DFT results

We ran r2SCAN meta-GGA on K$_2$AcPuO$_6$ in P2$_1$/c, No. 14 and found that its electron effective mass m* along a direction tilted 21° from the reciprocal axis a* is 16 m_0, its electron mass parallel to the b-axis is 17 m_0 and its effective mass of electrons in the [10$\bar{1}$] direction is 36 m_0.

When Ag6ZnGa5 in C2/m is calculated with r2SCAN meta-GGA, the d$_{NN}$(Ag–Ga) is 2.75 Å and the d$_{NN}$(Ag–Zn) is 2.76 Å.